Simulation summary

Compound	Symmetry	Method	Remark	Mixing enthalpy with respect to P3m1 TlAlPAs and P3m1 TlAlPSb [meV per atom]
Tl₄Al₄P₄Sb₃As	#156	DFT-PBEsol	doubtful: the cell and its end members may not have kept one structure	5.678